Computed values

1. TiN(111), with a full layer of F in the places of the next N, band of the symmetric Ti-F stretch of F bonded to three Ti (mixed with the motion of the slab's own bonds; the lower in wavenumber of 2 such; 11 modes per cell), 0.9 nm² cell: PBEsol (remark: such values missed their lab check in r2SCAN+rVV10; an idealized termination; less sure, as it couples to atoms that were held) harmonic vibrational frequency (intensity-weighted average) 413 cm⁻¹
2. amorphous In-Zn oxide (In:Zn = 5:1), O atom (bonded to 4 In; 3.35 Å from the defect) (the higher in shift of 2 such) at an O vacancy with one H 3.7 Å away (charge -1; as H on metal; the missing O was bonded to 3 In; the metals nearest to the vacant site are In at 1.9 Å, In at 2.0 Å, In at 2.4 Å, In at 2.7 Å and Zn at 4.0 Å): r²SCAN (remark: not checked against measurements; a learned potential made the glass; the structure isn't a minimum in HSE06; it may ionize in a larger cell; metals trap two of the electrons, and in HSE06 such forms are almost never as stable as charge +1; without the cell's charged background, about 0.2 eV higher per unit of positive charge; with the core hole its sign may differ) initial-state oxygen 1s core-electron binding energy minus its mean value in the film without defects 0.41 eV, initial-state ΔBE(O 1s) vs. the same atom without the defect -0.23 eV
3. adsorbate-free Ge(100) with tilted dimers in a p(2×2) arrangement, band of the C-C stretch of CH3 bonded to C (mixed with the N-C stretch of CH3 bonded to N; the 2nd highest in wavenumber of 3 such; 2 modes per cell) at the reacting site after the step Hf(NEtMe)4 → Hf(NEtMe)3* + NEtMe*, 1.3 nm² per periodic cell: rev-vdW-DF2 (remark: the product may have lower forms) harmonic vibrational frequency (intensity-weighted average) 1021 cm⁻¹
4. gas-phase protolysis Pt(CH3)2CpF + HF → Pt(CH3)CpF2 + CH4: ωB97X-D3(BJ) change in entropy from reactants to products at 298 K and 1 bar -2.8 J/(mol K), ZPE correction to ΔH_rxn 1.9 kJ mol⁻¹
5. amorphous In-Ga-Zn-O (In:Ga:Zn = 1:2:1), O atom (bonded to 1 In, 1 Ga and 2 Zn; 2.54 Å from the defect) at an O vacancy holding one H (charge -1; as H on metal; the missing O was bonded to 1 In, 1 Ga and 1 Zn; nearest metals Ga at 1.8 Å, Zn at 2.1 Å, In at 2.6 Å, Zn at 3.0 Å and Ga at 3.2 Å): r²SCAN (remark: such values missed their lab check; a learned potential made the glass; it may ionize in a larger cell; metals trap two of the electrons, and in HSE06 such forms are almost never as stable as charge +1; the sign means little, as η is near 1) ¹⁷O QCC (C_Q) -3.41 MHz, ηQ 0.99
6. lone Cl adatom on pristine Si(100) (asymmetric dimers, p(2×2) periodicity): transition-state theory on PBEsol with r2SCAN+rVV10's prefactor (remark: the same calculation in r2SCAN+rVV10 missed its lab check on barriers) adatom hop rate per path along the easy diffusion direction at 25 °C 6.8e-08 s⁻¹, adatom hop rate per path along the easy diffusion direction at 100 °C 0.00062 s⁻¹, adatom hop rate per path along the easy diffusion direction at 250 °C 20 s⁻¹, adatom hop rate per path along the easy diffusion direction at 400 °C 6500 s⁻¹
7. reaction Ru(PhEt)(chd)* → Ru(PhEt)* + chd* on Ru(10-15) precovered with 5.9 CO per nm², 1.69 nm² cell, PhEt: ethylbenzene, chd: 1,3-cyclohexadiene: rev-vdW-DF2 (remark: this method missed its lab check on clean surfaces' barriers; the barrier may be far too high, as the path may not begin at the reactant's lowest pose; the barrier may be far too high, as the top wasn't joined to the reactant; no saddle, as the path falls straight to the products) E_max(proposed path) − E(gas-phase reactant) -3.86 eV
8. amorphous In-Ga-Zn oxide (In:Ga:Zn = 1:4:1), O atom (bonded to 1 In and 3 Ga; 3.70 Å from the defect) at interstitial H (charge -1; as H on metal; nearest metals Ga at 1.5 Å, Ga at 2.6 Å, Ga at 2.6 Å, In at 2.9 Å and Zn at 3.2 Å): r²SCAN (remark: not checked against measurements; a learned potential made the glass; usually not the lowest form at this charge; includes a lasting rearrangement of the glass; without the cell's charged background, about 0.2 eV higher per unit of positive charge; with the core hole its sign may differ) initial-state oxygen 1s core-electron binding energy minus its mean value in the film without defects 0.22 eV, initial-state ΔBE(O 1s) vs. the same atom without the defect -0.09 eV